Calculated properties

Q: What does r2SCAN+D3(BJ)-ATM give for ZrS2Br2 (P-1)?
A: The orientationally averaged effective hole mass (harmonic average) is 1.719 m_0.

Task: estimate the HSE06 hybrid DFT result for Ca2Ag6Zn (P-3m1) (remark: doubtful: it includes the strain energy of another functional's geometry).
Answer: formation enthalpy -0.18 eV/atom

Q: What does r2SCAN meta-GGA give for a neutral Si vacancy (9-fold site) in YRh6Si4 (P-6m2) (33-atom cell)?
A: The DOS near EF (about ±0.4 eV) is 0.447 states/eV per atom.

Task: estimate the DD-RSH-CAM result for the neutral Vac_Zn defect (2-fold site) in ZnSnSiO5 (Amm2, no. 38) (48-atom host supercell).
Answer: total magnetic moment per cell 2 Bohr magnetons and maximum local spin moment 0.514 Bohr magnetons

Task: estimate the DFT (PBEsol) result for a (110)-oriented film of Hf3MoRu2 (film thickness ~11 Å).
Answer: DOS near EF (about ±0.2 eV) 0.972 states/eV per atom

Task: estimate the BEEF-vdW result for the (100) surface of Na4LiI5 (Immm) (8.9 Å film).
Answer: IP 5.97 eV

Q: What does Stillinger-Weber (force field) give for a (110) slab of HgS (P42/mnm, no. 136) (slab thickness = 12.7 Å)?
A: The γ_surf is 0.57 J m⁻².

Task: estimate the HSEsol result for B5N4P (I-4).
Answer: calculated Eg 4.18 eV

Task: estimate the r2SCAN meta-GGA result for the Nb_Ti defect in TiTaGe (P31m, no. 157) (1 out of 9).
Answer: DOS near EF (about ±0.4 eV) 0.766 states/eV per atom

Q: What does r2SCAN+rVV10 give for Ga substituting for Si in In2Si2O7 (C2/m) (1 in 8)?
A: The ΔE_sub is 5.96 eV.

Q: What does r2SCAN meta-GGA give for the Hg_Cd defect in BaPt2Cd4 (P42/mnm, no. 136) (1 out of 16)?
A: The lattice parameter along the a axis is 8.459 Å, the cell parameter along the c axis is 4.449 Å, the ⟨dNN⟩ (dopant site, 9-fold coordination) is 3.013 Å and the atomic volume change ΔΩ/Ω0 is 0.158 %.

Task: estimate the EV93 result for a (110) slab of HfZrRuCo (F-43m, no. 216) (slab thickness = 6.7 Å).
Answer: DOS near EF (about ±0.2 eV) 0.780 states/eV per atom, spin polarization ratio near the Fermi energy -7.86 % and maximum local spin moment 0.940 Bohr magnetons

When CeAg2In (Fm-3m) is measured, the ordered moment is 0.97 μB (L21 type (Heusler), for Ce, 2.2 K, neutron diffraction).
Task: estimate the MVS result for CeAg2In Heusler compound.
Answer: DOS near EF (about ±0.4 eV) 0.689 states/eV per atom, spin polarization ratio near the Fermi energy 43.09 % and maximum local spin moment 1.034 Bohr magnetons

Q: What does DFT (PBEsol) give for an atomically thin sheet of ordered NiSe0.5S1.5?
A: The IP is 5.46 eV.

Task: estimate the r2SCAN meta-GGA result for a (100) slab of Nb8Co (I4/mmm, no. 139) (slab thickness = 14.4 Å).
Answer: DOS near EF (about ±0.2 eV) 0.977 states/eV per atom, spin polarization ratio near the Fermi energy 6.96 % and maximum local spin moment 1.644 Bohr magnetons

Q: What does GAM give for ordered CdS0.4Te0.6 (Imm2, no. 44)?
A: The average electron effective mass is 0.09 m_0.

Q: What does SCAN+rVV10 give for MgBiO3 (R3, no. 146) (remark: doubtful: it includes the strain energy of another functional's geometry)?
A: The formation enthalpy is -1.81 eV/atom.

Task: estimate the r2SCAN+SOC result for Al substituting for B in beta-WB (Cmcm) (1 in 14).
Answer: DOS near EF (about ±0.4 eV) 0.359 states/eV per atom

Task: estimate the PET-OMat-S (machine-learned potential) result for a (110) slab of Ta3W4Cr (P4/mmm, no. 123) (slab thickness = 4.5 Å).
Answer: γ_surf 2.71 J m⁻²

Q: What does HSE06 hybrid DFT give for BaHfAs2 (R-3m)?
A: The calculated Eg is 0.00 eV.

Q: What does HSE06 hybrid DFT give for the neutral P_Al defect (site 2 of 2) in Ga4Al2N5P (R3, no. 146) (24-atom host supercell)?
A: The calculated max. energy gap near EF is 1.422 eV and the calculated energy gap between occupied and unoccupied states is 1.422 eV.

Task: estimate the HSE06 hybrid DFT result for MgCdSTe (R3m).
Answer: calculated Eg 1.21 eV

Q: What does MACE-MPA-0 (machine-learned potential) give for Ta4CrW3N4 (I4mm, no. 107)?
A: The transverse wave speed cT in a polycrystalline solid is 2.606 km/s and the Debye temperature from elastic constants is 379.8 K.

Q: What does r2SCAN meta-GGA give for the W_V defect in BaVS2O8 (R-3, no. 148) (1 out of 4)?
A: The lattice parameter along the a axis is 4.939 Å, the cell parameter along the c axis is 22.13 Å, the ⟨dNN⟩ (dopant site, 6-fold coordination) is 2.184 Å and the atomic volume change ΔΩ/Ω0 is 0.545 %.